First-principles data

AlOCl in Pmmn / LDA / theoretical smallest direct gap 5.890 eV